First-principles data

Formula & Space group & System & Functional & ⟨δ⟩ relative to Ru metal [mm/s] \\
\hline
tetragonal MoRu3Ga2 & P4/mmm, #123 & 99Ru Mössbauer effect & DFT (r2SCAN) & -0.38 \\
rhombohedral TaV3Ru4 & R-3m, #166 & 99Ru Mössbauer effect & DFT (r2SCAN) & 0.02 \\
orthorhombic Y6Ru2Al & Immm, #71 & 99Ru Mössbauer effect & DFT (r2SCAN) & 0.20 \\
CrRu3Ir12 & P4/mmm & 99Ru Mössbauer spectrum & DFT (r2SCAN) & -0.20 \\
tetragonal Hf2Ru5GaB2 & P4/mbm, #127 & 99Ru Mössbauer effect & DFT (r2SCAN) & -0.25 \\
orthorhombic Ta3VRu4 & Pmmm, #47 & 99Ru Mössbauer effect & DFT (r2SCAN) & -0.01 \\
monoclinic Rb8Ru3O8 & C2/m, #12 & 99Ru Mössbauer effect & r2SCAN+rVV10 & 0.37 \\
orthorhombic CrRu3 & Imm2, #44 & 99Ru Mössbauer effect & DFT (r2SCAN) & 0.07 \\